Calculated properties

With r2SCAN, we obtain for Ta4Ag (I4/m, tetragonal) a bulk modulus of 184 GPa.